Computed values

With r2SCAN, we obtain for langasite-type CNGS an electron effective mass of 1.80 m_e.
With r²SCAN+U, we obtain for Tl3V2F7 (I4/mmm) an electron effective mass of 0.70 m_e.
Calculations on LiSr2(CN2)Br3 (Fd-3m) with r2SCAN yield an electron effective mass of 0.39 m_e.
Calculations on BaZnAlF7 (P21/c) with r2SCAN yield an electron effective mass of 0.59 m_e.
With r²SCAN+U, we obtain for Sr2NbMoO6 (C2/m) an electron effective mass of 0.77 m_e.
Calculations on Fr3CoO3 (P21/m) with r²SCAN+U+rVV10 yield an electron effective mass of 7.80 m_e.
With r2SCAN, we obtain for Ga2Se2S (Cc) an electron effective mass of 0.24 m_e.
Calculations on K2P3 (Fmmm) with r²SCAN+rVV10 yield an electron effective mass of 0.63 m_e.
Calculations on C6H6ClNO2 (P21/m) with r²SCAN+rVV10 yield an electron effective mass of 2.10 m_e.
With r2SCAN, we obtain for ZnSc2(SeO3)4 (Pc) an electron effective mass of 5.80 m_e.
Calculations on Cs5ScO4 (Pmmn) with r²SCAN+rVV10 yield an electron effective mass of 0.65 m_e.
With r²SCAN+U+rVV10, we obtain for Cs3V2Br9 (P63/mmc) an electron effective mass of 2.10 m_e.